Computed values

[transition-state theory on r²SCAN+rVV10] otherwise clean silicon(001)-2×1, strained by +3.0% in-plane, reaction GeH3* → GeH2* + H* (decomposition of an adsorbed fragment; the group's H moves to a surface Si atom that is two bonds from its site, and its Ge atom bonds to a surface Si atom that is bonded to its site) at the two atoms of one dimer (Si-GeH3 and Si-H), surface cell area 2.51 nm² (remark: this method missed its lab check on barriers; a bare dimer is flat rather than buckled in some state; on this stretched face a flat dimer may be lower; the path was followed in a higher electronic state): log10 of the rate constant in s⁻¹ at 400 °C = 8.0, log10 of the rate constant in s⁻¹ at 600 °C = 8.9, log10 of the rate constant in s⁻¹ at 800 °C = 9.5, log10 of the rate constant in s⁻¹ at 1000 °C = 10.0
[transition-state theory on HSE06-D3(BJ)//r²SCAN+rVV10] amorphous SiO2 with 4.1 OH/nm², reaction O-H* + Si(nPr)Cl3 → O-SiCl3* + C3H8 (first ligand exchange), surface cell area 1.45 nm² (remark: r2SCAN+rVV10 missed its lab check on barriers; one patch of a glass that a learned potential made): base-10 logarithm of the rate constant (s⁻¹) at 300 °C, with the adsorbed state as the initial state = -5.9, base-10 logarithm of the rate constant (s⁻¹) at 400 °C, with the adsorbed state as the initial state = -3.2